First-principles data

formula, symmetry, system, theory, remark, result
gas-phase dissociative ionization e⁻ + Si(iBu)F2 → Si(iBu)F⁺ + F + 2 e⁻, -, -, CCSD(T)//ωB97X-D3(BJ), not checked against measurements, thermochemical threshold energy at 0 K 13.46 eV
the gas-phase ion-pair formation e⁻ + BMe(OMe)2 → BMe(OMe)⁺ + OCH3⁻ + e⁻, -, -, B2GP-PLYP-D3(BJ)//ωB97X-D3(BJ), not checked against measurements, thermochemical threshold energy at 0 K 9.84 eV
alpha-Al2O3, -, "substitutional C on the Al site (C_Al), charge +3, spin 1, about C1 symmetry, nucleus: O with 4 Al at 1.87 to 2.06 Å, 2.44 Å from the atom with the most spin", DD-PBE0 on HSE06 geometries, -, isotropic ¹⁷O hyperfine coupling a -12.2 MHz; axial ¹⁷O hyperfine coupling b (A∥ = a + 2b) -12.3 MHz; net spin on the atom (in its Voronoi cell) 0.138 electrons
star-C4 adsorbed on Si-terminated CoSi2(111), -, star-C4: three bare carbon atoms around a fourth, rev-vdW-DF2, -, shortest bond from adsorbate C to surface Si 1.84 Å; shortest bond from adsorbate C to surface Co 1.87 Å; C-C bond length within the adsorbate 1.43 Å
isolated neutral Si–Co atom pair, -, "lowest electronic state found, classical scattering by the repulsive part of the potential, by centre-of-mass energy", scalar-relativistic LDA, not checked against measurements, momentum-transfer cross section (at 100 eV) 2.76 Å²; momentum-transfer cross section (at 300 eV) 1.71 Å²; momentum-transfer cross section (at 1000 eV) 0.845 Å²; momentum-transfer cross section (at 3000 eV) 0.390 Å²
"C dangling bond (backed by three Si, a C adatom on the hollow site) near the interface of SiO2 on the polar faces of 4H-SiC (model 3)", -, "0.4 Å into the amorphous SiO2 from interface 1, the Si face, (0001), of 4H-SiC against SiO2", HISS, one site in one model; the same calculation in HSE06 missed its lab check, transition level above valence band of 4H-SiC (+1/0) 0.30 eV; transition level above valence band of 4H-SiC (0/-1) 2.60 eV
the gas-phase dissociative electron attachment e⁻ + IrHCl → IrH + Cl⁻, -, -, PBE0-D3(BJ)//ωB97X-D3(BJ), not checked against measurements, thermochemical threshold energy at 0 K -0.14 eV
GaN(0001) with 0.75 ML OH and 0.25 ML H2O together capping every top Ga atom, -, -, PBEsol ΔSCF on r2SCAN+rVV10 geometries, "its lab check passed, but had no case like this; the slab has an unscreened polarization field; the surface is metastable, as it has a lower form", "core-level N 1s binding energy (interior line, about 6 Å deep, from the vacuum level, calibrated to one measured line) 402.37 eV"
a shorted capacitor of polar (Pca21) Hf0.5Zr0.5O2 (111) between Ru(0001) electrodes, -, "6 cation planes thick, ordered alloy, hcp Ru strained to fit the film, abrupt single-domain model, polarization counted from cubic fluorite, with 1/2 N added for each outermost cation at its top interface", PBEsol on r2SCAN+rVV10 geometries, "not checked against measurements; such voltages were far off in lab checks, mostly with the wrong sign", "built-in voltage (top electron barrier minus bottom, at zero displacement field) 0.16 V"
Cu, "Fm-3m, no. 225", "Mo_Cu–S_Cu defect pair, 108-site supercell", DFT (r2SCAN), "this method missed its lab check on indium's pairs in Cu and Ag; the interaction reaches far, so further shells and periodic images may matter", "binding energy (of the most stable configuration found, positive if they attract) 0.311 eV"
gas-phase reaction between In(CH3)3 and SiCl2 yielding the insertion product In(SiCl2CH3)(CH3)2, -, -, ωB97M-V on a saddle from the learned potential OrbMol-v2, not checked against measurements; DFT didn't confirm this saddle, transition-state electronic energy relative to the separated reactants (singlet path) -18.8 kJ/mol
gas-phase reaction Sn(tBu)(NMe2)3 + H2O → Sn(tBu)(NMe2)2(OH) + HNMe2, -, -, ωB97M(2)//PBE0-D3(BJ), not checked against measurements; the reactants first form a complex; the barrier from the reactants' complex may be much higher, "activation enthalpy at 298 K (one step, from separated reactants) -3.9 kJ/mol"
ceria (CeO2), "Fm-3m, no. 225", "W at an interstitial site (W_i), with the pure elements as reservoirs", rev-vdW-DF2 with HSE06 band edges, a lower state may be missing; not checked against measurements, formation energy with Fermi level in mid gap -0.45 eV; most stable charge with Fermi level in mid gap 2 e
reaction SiN(CH3)2* → N(CH3)2* + Si* on Si-terminated tetragonal WSi2(112), -, -, rev-vdW-DF2, not checked against measurements, reaction energy (each species adsorbed separately) -0.41 eV
a-InGaZnO (In:Ga:Zn = 1:3:6), -, "Zn atom (neighbours O at 1.87, 1.92 and 1.95 Å; nearest metal Zn at 2.86 Å; 2.2 Å from the defect) at an O vacancy (charge +1; the missing O was bonded to 1 Ga and 3 Zn; nearest metals Zn at 1.7 Å, Zn at 1.9 Å, Zn at 2.2 Å, Zn at 2.9 Å and Ga at 2.9 Å)", LAK on r2SCAN geometries, a learned potential made the glass; this form is never the stable one in HSE06, net s spin on the atom (in its PAW sphere) 0.018 electrons; net p spin on the atom (in its PAW sphere) 0.034 electrons; net d spin on the atom (in its PAW sphere) 0.016 electrons
gas-phase DI channel e⁻ + NCl3 → 2e⁻ + NCl2⁺ + Cl, -, -, ωB97M-V//ωB97X-D3(BJ), not checked against measurements, thermochemical threshold energy at 0 K 11.47 eV
AuLi2Ge, "F-43m, no. 216", r2SCAN structure, r2SCAN + spin-orbit coupling + Boltzmann transport with a constant mean free path, the same calculation in r2SCAN missed its lab check, apparent carrier density from the size of the mean Hall coefficient at 295 K 2.91 ×10²² cm⁻³; Hall mobility at 295 K per nm of mean free path 1.90 cm²/(V s)
a-InGaZnO (In:Ga:Zn = 3:1:1), -, "In atom (bonded to 5 O; 3.97 Å from the defect) at interstitial H (charge -1; as a hydroxyl; nearest metals Zn at 2.3 Å, Zn at 2.4 Å, Ga at 2.5 Å, Ga at 2.6 Å and In at 2.6 Å)", LAK on r2SCAN geometries, "such values missed their lab check, which had only other elements; a learned potential made the glass; it may ionize in a larger cell; metals trap two of the electrons, and in HSE06 such forms are almost never as stable as charge +1", quadrupole coupling C_Q of ¹¹⁵In -105 MHz
the gas-phase dissociative ionization e⁻ + SiMe(OEt) → Si(OEt)⁺ + CH3 + 2 e⁻, -, -, B2GP-PLYP-D3(BJ)//ωB97X-D3(BJ), not checked against measurements, thermochemical threshold energy at 0 K 9.08 eV
aqueous-phase Si–H bond breaking induced by HF2⁻ in the Si(GeH3)2F–H cluster representing SiGe, -, "3 further explicit waters, etchant at 1 mol/L, an alternative to the lowest path found, associative path", ωB97M-V/SMD//B3LYP-D4, "this method missed its lab check; rough, as a constrained structure stands in for a saddle", Gibbs energy barrier at 25 °C (largest rise from the reactants or any minimum reached first) 61.3 kJ/mol
clean (100)-oriented TiN surface, -, "MoO2Cl2 adsorbed on a full inhibitor layer of hexanethiol (bound by HexSH → C6H13S* + ½ H2; 5.6 per nm²), 1.78 nm² cell, gas at 10 Pa", transition-state theory on r2SCAN+rVV10, not checked against measurements; its electronic state is in doubt; with estimated vibrations, "log10 of the equilibrium fractional coverage by the intact molecule, ignoring reactions (400 °C) -10.6"
amorphous SiO2 with 4.1 OH/nm², -, "reaction O-H* + HfCp2Cl2 → O-Hf(C5H5)2Cl* + HCl (HfCp2Cl2 = dichlorobis(cyclopentadienyl)hafnium) at a full inhibitor layer of bis(dimethylamino)dimethylsilane (bound by SiMe2(NMe2)2 + H* → SiC4H12N* + C2H7N; 2.1 per nm²), less one molecule per cell,, 1.45 nm² cell, gas at 10 Pa", transition-state theory on r2SCAN+rVV10, not checked against measurements; one patch of a glass that a learned potential made; the reference layer relaxed to a lower form; the slab has a lower form; with estimated vibrations, "log10 of the net rate per site in s⁻¹, ignoring competing reactions (150 °C) -6.6; log10 of the net rate per site in s⁻¹, ignoring competing reactions (250 °C) -5.8; log10 of the net rate per site in s⁻¹, ignoring competing reactions (350 °C) -5.2"
SnF4(001), -, "reaction SnCl3* + F* + HCl(g) → SnCl4* + HF(g) at a top Sn atom (originally bonded to 6 F), 1.65 nm² cell", ωB97M-V//r2SCAN+rVV10, not checked against measurements; a state may be metastable, reaction energy of the ligand's uptake 0.39 eV
a-InGaZnO (In:Ga:Zn = 4:2:3), -, "O atom (neighbours Ga at 1.85 Å (which has 4 O), Zn at 1.91 Å (4 O), In at 2.14 Å (5 O)), defect-free, quenched sample 3", r2SCAN ΔSCF, not checked against measurements; a learned potential made the glass, core-level O 1s binding-energy shift (relative to its element's mean in the defect-free film) -0.27 eV
gas-phase abstraction Mo(N(CH3)2)4 + OH → Mo(CH3NCH2)(N(CH3)2)3 + H2O, -, -, ωB97X-D3(BJ), spin-contaminated, "activation entropy at 298 K and 1 bar (from separated reactants, doublet path) -155.3 J/(mol K); zero-point contribution to the activation enthalpy (from separated reactants, doublet path) 4.2 kJ/mol"
gas-phase dissociation ZnCl2(py)⁺ → ZnCl(py)⁺ + Cl, -, py: pyridine, ωB97M-V//ωB97X-D3(BJ), not checked against measurements, dissociation energy at 0 K 0.79 eV
clean Ag(100) surface after uptake of 0.8 Br atoms/nm², -, 1.33 nm² cell, RPBE//r2SCAN+rVV10, r2SCAN+rVV10 missed its lab check on level shifts, work function 4.28 eV; change in work function from the unmodified surface 0.24 eV
gaseous PdCl2, -, name: palladium dichloride, r2SCAN-D4//ωB97X-D3(BJ), "the singlet is spin-contaminated, so the true gap is probably about twice this", electronic energy of the singlet relative to the triplet 0.10 eV
SiC, F-43m, "antiphase boundary on (110), after sliding sideways from the ideal structure, under 3% tensile strain along the plane's normal, counting the work against that constant stress, repeated every 30 Å", TASK on r2SCAN geometries, not checked against measurements; a shift away from the gap comes only from the repetition; not converged with the faults' spacing, calculated band gap narrowing 0.715 eV; valence band edge relative to the perfect crystal's 0.751 eV; conduction band edge relative to the perfect crystal's 0.037 eV
Cl-covered Ge(001)-2×1, -, "reaction GeH4(g) + Cl* → H* + GeH3Cl(g) (exchange with a surface group; the two bonds swap partners) at a surface Sn atom next to Ge, 2.56 nm² cell", r2SCAN+rVV10, -, zero-point correction to the activation barrier (from the adsorbed state) -0.04 eV; zero-point correction to the transition-state energy (relative to the separated reactants) 0.00 eV; zero-point correction to the adsorption energy before reaction 0.05 eV; zero-point correction to the reaction energy (from the separated reactants to the separated products) 0.00 eV
an isolated pair of neutral Pd and Ag atoms, -, "lowest electronic state found, classical scattering by the repulsive part of the potential, by centre-of-mass energy", scalar-relativistic ωB97M-V, not checked against measurements, momentum-transfer cross section (at 100 eV) 5.13 Å²; momentum-transfer cross section (at 300 eV) 3.28 Å²; momentum-transfer cross section (at 1000 eV) 1.86 Å²; momentum-transfer cross section (at 3000 eV) 1.03 Å²
CuAl2, I4/mcm, "free-standing 1.98 nm thick (110) film, 19 atomic layers, both faces Al-terminated and cut 0.77 Å above the next Cu layer", DFT (r2SCAN), this method missed its lab check on elements' work functions, work function 4.40 eV